{"formula": "Au5La4Ca", "sg": "P4/mmm", "xc": "HSE06", "theoretical band gap [eV]": 0.0}
{"formula": "AlIn2Te4(101) slab", "sg": "I-42m", "case": "11.3 Å film", "xc": "PBEsol", "average nearest-neighbor distance [Å]": 2.672, "vertical distance between the film's topmost and bottommost nuclei [Å]": 9.814, "shortest interatomic distance [Å]": 2.550}
{"formula": "IrRu2O6", "sg": "P-3m1", "xc": "PBEsol", "average DOS within approximately ±0.2 eV of the Fermi level [states/eV per atom]": 0.362, "G_VRH [GPa]": 88.70, "Young's modulus (Voigt–Reuss–Hill average) [GPa]": 243.4, "C11 [GPa]": 434.9, "C12 [GPa]": 266.3, "C13 [GPa]": 252.4}
{"formula": "L21 AlCo2Nb", "case": "lead at the cobalt position, 1 in 16", "xc": "vdW-DF2", "average DOS within approximately ±0.4 eV of the Fermi level [states/eV per atom]": 0.666, "near-E_F spin polarization [%]": -18.81, "net spin magnetic moment per cell [μB]": 14.56, "largest single-site spin moment (m_max) [μB]": 1.030}
{"formula": "PbInTlHgBr4", "sg": "Cm", "xc": "MS2", "remark": "doubtful: it includes the strain energy of another functional's geometry", "mixing enthalpy with respect to C2/m HgTl2PbBr4 and C2/m HgIn2PbBr4 [meV per atom]": -0.240}
{"formula": "Ca2PdH4", "sg": "I4/mmm", "case": "neutral Ca vacancy, 35-atom cell, from the pure elements", "xc": "LDA", "remark": "doubtful: it includes the strain energy of another functional's geometry", "ΔE_f [eV]": 6.2}
{"formula": "Co2Hf5Sb", "sg": "Fmmm", "case": "scandium at the hafnium position (3-fold site), 1 in 20", "xc": "PBEsol", "remark": "doubtful: it relaxed to a cell whose proportions differ from the given one's by over 8%", "substitutional energy [eV]": -0.2}
{"formula": "LiC2O2", "sg": "C2/m", "case": "phosphorus at the carbon position (site 2 of 2), 1 in 20", "xc": "r2SCAN+D4", "substitutional energy [eV]": 0.8}
{"formula": "Cd2STe(010) slab", "sg": "Pmc2_1", "case": "22.5 Å film", "xc": "r2SCAN", "E_surf [J/m^2]": 0.3}
{"formula": "NbFeS5", "sg": "P21/m", "case": "sheet, 2 layers", "xc": "rVV10", "magnetic moment [μB per atom]": 0.2}
{"formula": "CoAsP", "sg": "P2_1/c", "xc": "HSE06", "theoretical band gap [eV]": 0.6}
{"formula": "Ga4NiCa(001) slab", "sg": "Pmma", "case": "6.8 Å film", "xc": "r2SCAN", "remark": "doubtful", "E_vac − E_F [eV]": 3.5}